Simulation summary

| crystal | symmetry | system | theory | remark | mean electron effective mass [m_e] |
|---|---|---|---|---|---|
| Al$_4$In$_2$As$_3$P$_3$ | P3m1 | - | PBEsol | - | 0.34 |
| AgNbO$_3$ (silver niobium oxide) | R-3 | - | TASK | - | 1.67 |
| ZrSrTeO$_6$ | P312 | - | PBEsol | - | 0.55 |
| delafossite CuScO$_2$ | R-3m | biaxially strained by +3% in the (0001) plane | r2SCAN-L | - | 0.76 |
| BaSr$_2$O$_3$ (barium strontium oxide) | C2/m | - | r2SCAN+D4 | doubtful | 0.52 |
| TiHfYKO$_6$ | F-43m | at 8 GPa | mBJ | - | 0.62 |
| YI$_3$ (yttrium(III) iodide) | - | freestanding sheet, with the lattice vectors of NpI$_3$ | PBEsol | - | 0.59 |
| C18H14O2Se2 | P-1 | +1.5% biaxial strain in the (010) plane | rVV10 | doubtful | 1.26 |
| Na$_2$KAsO$_4$ | I-42m | - | PBEsol+U+D3(BJ) | - | 0.45 |
| C$_7$H$_3$ClN$_2$O$_2$ | P-1 | (001)-plane biaxial strain: +2.25%, cell clamped out of plane | rVV10 | doubtful | 7.37 |
| C$_2$H$_3$N$_5$O$_2$ | P2$_1$2$_1$2$_1$ | - | HSE06+D3(BJ) | doubtful | 7.16 |
| BiBa$_2$PO$_6$ | Fm-3m | - | HSE06 | - | 0.43 |
| In$_4$Al$_3$N$_7$ (indium aluminum nitride) | R3m | - | PBEsol | - | 0.17 |
| C5FeO5 | C2/c | at 1 GPa | mBEEF | - | 3.47 |
| Al$_2$Ga$_4$AsSb$_5$ | C2 | biaxially strained by +1% in the (001) plane | r2SCAN | - | 0.05 |
| Al$_5$InP$_2$As$_4$ | P3m1 | (0001)-plane biaxial strain: -1.5%, cell clamped out of plane | HLE17 | doubtful | 0.39 |
| ZrMgLiNaSe$_4$ | P2/m | uniaxially strained by -1% along [100] | AK13 | doubtful | 0.67 |
| CaGeSe2O8 | R-3m | - | SCAN | - | 0.47 |
| Zn3STe2 | Imm2 | - | LDA | - | 0.10 |
| HgLi$_2$GeS$_3$Se | P1 | 50% unlike-species pairs, P1 ordering | r2SCAN | - | 0.22 |
| HfAl$_2$F$_8$ (hafnium aluminum fluoride) | C2/m | biaxially strained by +1% in the (010) plane | HSE06 | doubtful | 5.37 |
| V$_2$MoO$_8$ (vanadium molybdenum oxide) | Cmm2 | - | PBEsol | - | 0.88 |
| CaGa2S4 | I422 | - | MS2 | - | 0.42 |
| fergusonite YNbO4 | C2/c | +3.38% shear strain between [100] and [010] | LDA | - | 1.22 |
| Na$_4$HgP$_2$ (sodium mercury phosphide) | R-3m | uniaxially strained by +1.5% along [0001] | PBEsol | - | 0.21 |
| BiNS$_2$F$_6$ | Cmmm | under +1.5% shear between [100] and [010] | HSE06+D3 | doubtful | 1.22 |
| GaScB$_2$O$_6$ | R-3 | - | PBEsol | - | 1.65 |
| Lu2C2N4O | C2/c | - | PBEsol | doubtful | 0.99 |
| MgCd2SSe2 | Imm2 | - | r2SCAN | - | 0.16 |
| C$_6$HF$_5$O | Cc | uniaxially strained by -2% along [100] | LDA | - | 0.98 |
| C$_5$RuSe$_5$ | C2/c | at 8 GPa | rVV10 | - | 0.63 |
| SnH$_7$N$_3$O$_3$ | P2$_1$/c | - | rVV10 | - | 3.27 |